Computed values

DFT-r2SCAN run on NiIr4Ca2P3 in P-4m2, tetragonal, point defect Mn_Ir (site 3 of 3), 1 in every 12 substituted finished: lattice parameter a = 4.054 Å, lattice parameter c = 9.676 Å, average of the 5 shortest interatomic distances from the doping site = 2.318 Å, change in average atomic volume = -0.133 %
DFT-PBEsol run on Sn4Al, slab model of the (001) surface, thickness ≈ 13 Å, In substituted for the outermost Sn finished: mean nearest-neighbor separation = 2.838 Å, thickness t measured between outermost atomic centres = 11.71 Å, nearest-neighbor distance between a substituted site and the rest of the film = 2.787 Å
DFT-HSE06 run on AuAgS4 in P2/c finished: computed max. energy gap near EF = 1.050 eV, computed occupied-unoccupied gap = 1.050 eV
DFT-PBEsol run on Ba2PN3 in Cmcm, orthorhombic, (110) surface plane, thickness t = 5.5 Å finished: ionization potential = 2.63 eV
HSEsol run on Cd2SPo in I-42d, tetragonal, (110) surface plane, thickness t = 6.7 Å (remark: doubtful: it includes the strain energy of another functional's geometry) finished: surface energy = 0.33 J/m^2
r²SCAN+rVV10 run on ZrP2O7 in Pnnm, (001) surface, 10.9 Å film finished: surface energy = 1.26 J/m^2
DFT-PBEsol run on ordered CoNi3Si0.5Ge1.5 in Pm, monoclinic, point defect v_Co^× (next to 5 Ge and 8 Ni), periodic cell with 24 atoms finished: density of states N(E) averaged over approximately EF ± 0.4 eV = 0.573 states/eV per atom
r²SCAN+D3(BJ) run on Nb3Te4 in P63/m, hexagonal, point defect Br_Te (6-fold site), 1 in every 16 substituted finished: density of states N(E) averaged over approximately EF ± 0.4 eV = 0.375 states/eV per atom